Simulation summary

- Zn2WO4 in C2/c, (001) surface, 4.3 Å film: SOGGA (remark: doubtful: the cells may differ in a second way, such as a distortion that only some of them made, so their differences needn't come from the stated change) electron affinity 4.1 eV
- Cs3PS3 in R3m, neutral P-on-S antisite, 28-atom cell: hybrid DFT (HSE06) average outward breathing displacement of the defect's nearest neighbours -0.175 angstrom, maximum host-atom displacement Δr_max 0.275 angstrom
- In2Ga2Al3N7 in R3m, B substituting for Ga (site 1 of 2), 1 in 6: MS-PBEl calculated largest gap near E_F 0.815 eV, calculated highest occupied to lowest unoccupied eigenvalue gap 0.815 eV
- orthorhombic AlInS2Se in Cmc21, orthorhombic, two-dimensional structure, 1 layer: HSE06+D3 ionisation energy 7.4 eV